DFT results

With PET-MAD-S 1.6 (machine-learned potential), we obtain for ZnRu5Hf4 (P4/mmm, tetragonal) (external pressure of 5 GPa) a mean atomic volume of 15.8 Å³ per atom.

Calculations on ordered In0.4Al0.6As0.2Sb0.8 (R3m, rhombohedral) (fixed In2Ga3AsSb4 cell) with HISS+SOC yield a theoretical E_g^dir of 0.555 eV.

With HSE, we obtain for Nb2BiS6 (C2/m) a mean density of states in a window of roughly ±0.2 eV centred on E_F of 0.094 states/eV per atom.

Calculations on Ca4Zn2N2BiSb (P4/mmm, tetragonal) (P4/mmm site ordering, fraction of unlike pairs = 0%) with PET-OMAD-S (machine-learned potential) yield a mean atomic volume of 19.6 Å³ per atom.